{"compound": "the gas-phase dissociative ionization e⁻ + Mo(CO)3 → Mo(CO)2⁺ + CO + 2 e⁻", "method": "PBE0-D3(BJ)//ωB97X-D3(BJ)", "remark": "not checked against measurements", "thermodynamic energy threshold E_thr at 0 K [eV]": 9.77}
{"compound": "splitting of surface-bound C₂H₂ into 2 surface-bound CH fragments on rhodium(111) with a pre-existing boron coverage of 23.8 atoms per nm²", "system": "surface cell area 1.01 nm²", "method": "harmonic transition-state theory on optB88-vdW//rev-vdW-DF2", "remark": "the same calculation in rev-vdW-DF2 missed its lab check on clean surfaces' barriers; the layer has a lower arrangement that the search missed; the surface itself rearranges; counts from the reactant's rearranged layer; the top may be too high, as its layer is in a higher form than the reactant's", "base-10 logarithm of the reactive sticking coefficient at 300 °C": 0.0}
{"compound": "CH₄ adsorbate on Al-terminated γ-TiAl (110)", "method": "rev-vdW-DF2", "r(C–H) within the adsorbate [Å]": 1.10}
{"compound": "the aqueous cleavage of the Si-N bond of Si(NH2)3-NHSi(CH3)3 (a cluster model of SiCN) by water", "system": "3 further explicit waters, in pure water, associative path", "method": "r2SCAN-D4/SMD//B3LYP-D4", "remark": "this method missed its lab check; ωB97M-V's Si-N barriers are far below those from measured etch rates", "Gibbs free energy of activation ΔG‡ at 25 °C for the greatest climb from the reactants or any previously reached minimum [kJ/mol]": 66.3, "log10(k_Eyring/s⁻¹) per bond at 25 °C in pure water": 1.2}
{"compound": "ZrO₂ in the polar orthorhombic Pca2_1 phase", "system": "at the equilibrium lattice parameters", "method": "r2SCAN+rVV10", "cell volume per cation [Å³]": 33.89, "mean displacement of the anions along the polar axis from the cubic fluorite positions [Å]": 0.289}
{"compound": "interstitial H in amorphous InGaZnO4 of low density (5.53 g/cm³)", "system": "168-atom sample no. 7, Fermi level at the conduction band minimum, against ½H2", "method": "HSE06 (relaxed in HSE06)", "remark": "a learned potential made the glass; not checked against measurements", "formation energy of the most favorable site in the +1 charge state [eV]": -0.94, "E_form at the most stable site (q = -1, hydride only for q = -1) [eV]": 0.07}
{"compound": "bixbyite In₂O₃", "space_group": "Ia3̄", "system": "beryllium atom occupying an indium lattice site (Be_{In}), on In bonded to 6 O at 2.19 Å on average, magnetization 1 μB per cell at charge 0 and 0 μB per cell at charge -1", "method": "r2SCAN meta-GGA", "remark": "the same atoms are lower as another defect; from an extrapolated curve; such barriers missed their lab check, and real ones can be far lower", "Marcus activation energy for electron capture by the defect in charge state 0 [eV]": 0.08}
{"compound": "Cu(100) + 7.9 O/nm² (adsorbed on the bare surface)", "system": "reaction 1/2 O2(g) → O(surface), 1.01 nm² surface cell", "method": "RPBE//r2SCAN+rVV10", "remark": "r2SCAN+rVV10 missed its lab check", "avg. reaction energy, zero to current coverage [eV]": -1.30, "avg. reaction energy, initial coverage 3.9 nm⁻², final coverage as stated [eV]": -1.03}
{"compound": "adlayer of AlCl on the Al-terminated (100) surface of RuAl", "system": "surface cell area 1.07 nm²", "method": "r2SCAN+rVV10//rev-vdW-DF2", "remark": "not checked against measurements; lies above a mixture of thinner and denser layers in rev-vdW-DF2", "E_ads per adsorbate at 1.9 nm⁻² (average, negative = bound) [eV]": -2.36}
{"compound": "Ga-doped wurtzite Zn₀.₆₇Mg₀.₃₃O with Ga on 12.5% of cation sites and charge-compensating vacancies on 6.25% of cation sites", "system": "no applied stress, one quasirandom Zn₂₃Mg₁₆Ga₆O₄₈ supercell, single-domain homogeneous reversal by way of the h-BN-type structure", "method": "HSE06 on r2SCAN+rVV10 geometries", "remark": "not checked against measurements", "activation barrier for ferroelectric switching [meV per formula unit]": 37.2}
{"compound": "a-Si₄O₅N₂", "system": "reaction Si-O + NH3 → Si-NH2 + H-O of one molecule with one Si-O bond, for one representative 1.62 Å Si–O bond, attacked Si coordinated by 3 O and 1 N, leaving O by 2 Si, Si–O–Si angle 124°", "method": "r2SCAN on r2SCAN+rVV10 geometries", "remark": "the same calculation in r2SCAN+rVV10 missed its lab check on reaction energies; a learned potential made the glass; other bonds change too; the attacked bond doesn't fully break", "energy of the product minus that of the free molecule plus the empty glass [eV]": 1.67}
{"compound": "CTa", "space_group": "Fm3̄m", "system": "random distribution of Ti on the Ta sublattice, 2.9 defects per 100 lattice sites, i.e. 6% of the Ta sublattice", "method": "DFT (PBEsol)", "typical Ti–Ti nearest-neighbor distance [Å]": 4.71, "typical distance d(Ti–Ta) to the closest Ta atom [Å]": 3.11, "typical distance d(Ti–C) to the closest C atom [Å]": 2.19, "typical Ta–Ta nearest-neighbor distance [Å]": 3.12, "typical distance d(Ta–C) to the closest C atom [Å]": 2.21, "typical C–C nearest-neighbor distance [Å]": 3.13}
{"compound": "HCl adsorbed on fluorinated anatase TiO2(101), with 5.2 terminal F and 5.2 bridging F per nm²", "system": "coverage 0.86 per nm², intact", "method": "rev-vdW-DF2//r2SCAN+rVV10", "remark": "not checked against measurements", "adsorption energy E_ads (negative = exothermic) [eV]": -0.17}
{"compound": "gaseous ReO2⁺", "system": "triplet, cation of: rhenium dioxide", "method": "ωB97M-V//ωB97X-D3(BJ)", "remark": "the singlet is spin-contaminated, so the true gap may differ much; a ground state's spin is unsure", "ΔE(triplet → singlet) excluding zero-point energy [eV]": 0.09}
{"compound": "Ru at the Mo/TiN coincidence phase boundary, (110) plane of Mo against the Ti-terminated (111) plane of TiN", "system": "0.98 nm² of interface per solute atom, surface cell ratio 14:13, relative rotation 0.8°, residual TiN strain 0.2% / -2.7%", "method": "RPBE", "remark": "the same calculation in r2SCAN missed its lab check; an idealized interface, with no sites tried inside the TiN", "change in ideal work of separation per segregant atom, Rice-Wang thermodynamic model, segregant on the TiN fracture surface (negative if embrittling) [eV]": 0.03}
{"compound": "amorphous 2:2:1 indium-gallium-zinc oxide", "system": "O atom (bonded to 1 In, 1 Ga and 1 Zn at 1.82 to 2.08 Å), undefected host, quenched structure no. 5", "method": "LAK on r2SCAN geometries", "remark": "such values missed their lab check; a learned potential made the glass", "¹⁷O C_Q [MHz]": 4.60}
{"compound": "otherwise hydrogen-passivated Si(001)(2×1) with one phosphorus atom incorporated as the first atom's intradimer neighbour", "system": "reaction Cl* + H* → HCl(g) (recombinative desorption) at neighbouring atoms of two dimers in one row (Si-Cl and Si-H), no hydrogen adsorbed on phosphorus, 2.36 nm^2 supercell", "method": "r2SCAN+rVV10", "zero-point correction to ΔE_rxn, to the separated products [eV]": -0.08}
{"compound": "amorphous 4:1:1 indium-gallium-zinc oxide", "system": "In atom (bonded to 5 O at 2.05 to 2.19 Å) (the lower in coupling of 2 such), undefected host, quenched structure no. 4", "method": "r2SCAN with semicore states", "remark": "such values missed their lab check, which had only other elements; a learned potential made the glass", "¹¹⁵In C_Q [MHz]": -205}
{"compound": "H_i near the a-HfO₂/a-SiO₂ interface", "system": "2.5 Å from interface 2 in a-SiO₂, bonded to 1 O for q = +1 and to 1 Si for q = -1, EF at the VBM of a-HfO₂, relative to H₂ molecules", "method": "r2SCAN meta-GGA", "remark": "one site in one model; includes a wider rearrangement of the stack; not checked against measurements", "formation energy (q = +1) [eV]": -2.50}
{"compound": "bare Cu2O(111)", "system": "ordered monolayer of the sulfonic acid C4H10O3S (R-SO3H → RSO3* + H*, R = butyl, H* on a surface anion), 4.84 molecules per nm², 3 per cell", "method": "BEEF-vdW on rev-vdW-DF2 geometries", "remark": "not checked against measurements; a non-stoichiometric surface may be more stable; not every molecule is bonded to the surface; protons moved, so the layer isn't quite the equation's product; includes a rearrangement of the surface", "per-molecule reaction energy ΔEr (from the uncoated surface and gaseous reactant, ΔEr < 0 favorable) [eV]": -1.52}
{"compound": "Hdmpd adsorbed on Ru(10-15)", "system": "Hdmpd: 2,4-dimethyl-1,3-pentadiene", "method": "r2SCAN+rVV10//rev-vdW-DF2", "remark": "the same calculation in rev-vdW-DF2 missed its lab check", "E_ads (negative if bound) [eV]": -3.68, "formation energy (reference species: CH₄(g), H₂(g)) [eV]": 3.53}
{"compound": "grain-boundary C in bcc W, S3 (111)[11̄0] symmetric tilt boundary", "system": "solute concentration at the boundary of 1 atom/0.70 nm²", "method": "r2SCAN meta-GGA", "remark": "this method missed its lab check", "min E_seg vs. interstitial solute in bulk W (E_seg < 0: segregation favored) [eV]": -3.19}
{"compound": "In-Zn-O in the amorphous phase (In:Zn at. ratio 1:1)", "system": "H atom (neighbours Zn at 1.65 Å (which has 4 O), Zn at 1.81 Å (4 O); nearest O at 2.47 and 2.47 Å) at interstitial H (charge -1; as H on metal; nearest metals Zn at 1.7 Å, Zn at 1.8 Å, In at 2.8 Å, Zn at 2.9 Å and Zn at 3.1 Å)", "method": "LAK on r2SCAN geometries", "remark": "such values missed their lab check, which had only other elements; a learned potential made the glass; usually not the lowest form at this charge", "NQCC C_Q for ²H [MHz]": 0.066, "ηQ": 0.09}
{"compound": "amorphous In-Zn oxide (In:Zn = 1:2)", "system": "O vacancy (charge +1; the missing O was bonded to 1 In and 3 Zn; nearest metals Zn at 1.7 Å, In at 1.8 Å, Zn at 2.2 Å, Zn at 2.7 Å and In at 3.2 Å)", "method": "HSE06 hybrid DFT", "remark": "not checked against measurements; a learned potential made the glass; it may ionize in a larger cell", "ΔE vs. the mean of the q+1 and q−1 charge states (state q never stable if ΔE > 0) [eV]": 0.36}
{"compound": "PPd₅Zn", "space_group": "P4/mmm", "system": "relaxed using the r2SCAN functional", "method": "r2SCAN + Boltzmann transport with a constant mean free path", "remark": "this method missed its lab check", "Hall carrier density at 295 K from the absolute value of the average Hall coefficient [×10²² cm⁻³]": 2.61, "μH(295 K) per nm of mean free path [cm²/Vs]": 1.57}
{"compound": "Ti_Rh substitutional defect 0.5 Å beneath the Si-terminated MnP-type RhSi(011) surface", "system": "crystal axes b, a, c in order of increasing length", "method": "RPBE on rescaled rev-vdW-DF2 geometries", "remark": "the same calculation in rev-vdW-DF2 missed its lab check on pure metals", "formation energy of substitutional Ti on the Rh site (referenced to the elemental solids) [eV]": 1.11, "energy of segregation from the corresponding site 3.3 Å deep to this site (negative if favorable) [eV]": 0.25}
{"compound": "gaseous SiH3(CH2tBu)", "system": "name: (neopentyl)silane", "method": "ωB97X-D3(BJ)", "q_Hirshfeld(Si) [e]": 0.29, "Hirshfeld partial charge of each terminal H ligand at the Si center [e]": -0.08, "Hirshfeld charge on the neopentyl ligand [e]": -0.05}
{"compound": "gas-phase CrO₂Cl₂ fragmenting into CrO₂Cl and atomic chlorine", "method": "ωB97M-V//ωB97X-D3(BJ)", "remark": "not checked against measurements; unsure, as CCSD(T) disagrees; the double hybrid and the other functionals disagree", "D_0 [eV]": 2.74}
{"compound": "S vacancy near the interface of a-SiO₂ on ML MoS₂", "system": "1.5 Å into the monolayer MoS2 from interface 1, total charge 0, reaction: the S vacancy + H2 → 2 H on its cations", "method": "r2SCAN+rVV10", "remark": "one path at one site in one model; a lower spin state wasn't relaxed; not checked against measurements", "activation barrier in the forward direction [eV]": 0.77, "Ea,rev [eV]": 0.94}
{"compound": "adsorbed H atom on Al₃Sc(111) with mixed Al–Sc termination", "system": "H coverage 1.1 atoms/nm², lowest-energy site", "method": "RPBE on rescaled rev-vdW-DF2 geometries", "remark": "the same calculation in rev-vdW-DF2 missed its lab check on pure metals", "Ead of H with μ_H = ½ E(H₂) (gas-phase molecule, Ead < 0 exothermic) [eV]": -0.30}
{"compound": "EtSH adsorbed on AlN(0001), with NH2 on three in four of the top Al atoms and NH3 on the rest", "system": "undissociated, 1.00 molecules/nm²", "method": "RPBE-D3//r2SCAN+rVV10", "remark": "not checked against measurements; the slab has an unscreened polarization field", "adsorption energy E_ads (negative = exothermic) [eV]": -0.41}
{"compound": "β-Ga2O3", "space_group": "C2/m", "system": "interstitial H next to interstitial O, charge -1, C1 but nearly Cs symmetry, local vibrational mode: the 5th highest of 5, mostly of atoms other than the defect's H and O", "method": "r2SCAN meta-GGA", "remark": "its lab check passed, but had no case like this", "harmonic wavenumber ν̃ [cm-1]": 864, "harmonic frequency ω with the defect oxygen atom labeled as ¹⁸O instead of ¹⁶O [cm-1]": 862}